formula & symmetry & case & theory & result \\
\hline
BaLa$_2$PdO$_5$ & P4/mbm, tetragonal & - & DFT-r2SCAN & phonon thermal conductivity κ$_{ph}$ in the direction where it is highest, from the Boltzmann equation with r2SCAN at 300 K 2.59 W/mK \\
Cd$_2$Sn$_2$AsP$_3$ & C2, monoclinic & - & DFT-r2SCAN & phonon thermal conductivity κ$_{ph}$ in the direction where it is highest, from the Boltzmann equation with r2SCAN at 300 K 13.07 W/mK \\
Ta$_2$S$_9$ & P$\bar{1}$, triclinic & - & r2SCAN+rVV10 & phonon thermal conductivity κ$_{ph}$ in the direction where it is highest, from the Boltzmann equation with r2SCAN at 300 K 7.00 W/mK \\
YScSe$_3$ & Pnma, orthorhombic & temperature: 300 & r2SCAN+rVV10 & phonon thermal conductivity κ$_{ph}$ in the direction where it is highest, from the Boltzmann equation with r2SCAN at 300 K 2.11 W/mK; average LTC at 300 K excluding isotope scattering, from r2SCAN Boltzmann transport calculations 1.88 W/mK; four-phonon scattering fraction for heat-carrying modes at 300 K from the Boltzmann transport equation with r2SCAN 13.7 %; r2SCAN BTE mean free path Λ$_{50}$ at 50% thermal conductivity accumulation at 300 K 11.1 nm; κ$_{ph}$,a (300 K, r2SCAN BTE) 2.11 W/mK; BTE-calculated b-direction phonon thermal conductivity κ$_{ph}$ at 300 K in r2SCAN 1.73 W/mK \\